[DD-PBE0 on HSE06 geometries] wurtzite AlN in P63mc, B on Al's site next to Sc on Al's site, charge +1, spin 1/2, about Cs symmetry, nucleus: N with 3 Al at 1.89 to 1.93 Å, with the most spin: ¹⁴N isotropic hyperfine coupling constant = 24.7 MHz, ¹⁴N anisotropic hyperfine constant b (A∥ = a + 2b) = 36.8 MHz, ¹⁴N NQCC = 5.69 MHz, spin-up minus spin-down electron count in the atom's Voronoi cell = 0.813 electrons